First-principles data

## ordered InAs0.5Sb0.5 in Pmn2_1, (100) facet, film thickness 6.8 Å
MACE-MPA-0 (machine-learned potential) results
surface energy: 0.42 J/m²

## lithium gallate in P4/mmm, (110) facet, film thickness 8.5 Å
MACE-MPA-0 (machine-learned potential) results
surface energy: 0.21 J/m²

## rutile magnesium fluoride in P4_2/mnm, (110) facet, film thickness 13.1 Å
PET-OMat-S (machine-learned potential) results
surface energy: 0.63 J/m²

## Cd1 Mg1 O3 Zn1 in Cm, (010) facet, film thickness 10.0 Å
MACE-MPA-0 (machine-learned potential) results
surface energy: 0.92 J/m²